[DFT-r2SCAN] CInMoTi (space group P6₃mc, no. 186): electronic DOS in a window of about ±0.2 eV centered on the Fermi energy = 0.395 states/eV per atom, polycrystalline shear modulus in the Voigt-Reuss-Hill approximation = 106.4 GPa, modulus of elasticity (Hill average) = 261.9 GPa, stiffness matrix element C11 = 306.4 GPa, stiffness matrix element C12 = 81.62 GPa, stiffness matrix element C13 = 99.97 GPa
[DFT-r2SCAN] ordered Ni₂In₀.₅Ga₂.₅ (space group Cm, no. 8): electronic DOS in a window of about ±0.2 eV centered on the Fermi energy = 0.259 states/eV per atom
[OFR2] Au2SiSTe2 (space group Fmm2), on the lattice of In2SiSTe2 (remark: doubtful): electronic DOS in a window of about ±0.2 eV centered on the Fermi energy = 0.468 states/eV per atom
[DFT-HSE06] AuHf₂Ni₂ (space group P4/mbm, no. 127), under biaxial strain of -3% in the (100) plane: electronic DOS in a window of about ±0.2 eV centered on the Fermi energy = 0.335 states/eV per atom, energy relative to the unstrained structure = 31.04 meV atom⁻¹, average in-plane stress (tensile positive) = -10.76 GPa